Computed values

We ran RPBE on GaLuO3 [P6_3/mmc, hexagonal] and found that its hole conductivity effective mass (directional harmonic mean) is 1.181 m_0.
When BiCuBr2I2 [P2/m, monoclinic] (at a pressure of 3 GPa) is calculated with LDA+U (remark: doubtful), the hole conductivity effective mass (directional harmonic mean) is 0.646 m_0.
We ran PBE on GeZnO2 [P3m1, trigonal] (cell parameters taken from CdZnO2) and found that its hole conductivity effective mass (directional harmonic mean) is 1.206 m_0, its c11 is 103.2 GPa, its c12 is 75.52 GPa, its c13 is 86.86 GPa and its c33 is 99.25 GPa.
We ran PBEsol on defect chalcopyrite Ga2ZnTe4 [I-4, tetragonal] and found that its hole conductivity effective mass (directional harmonic mean) is 0.190 m_0.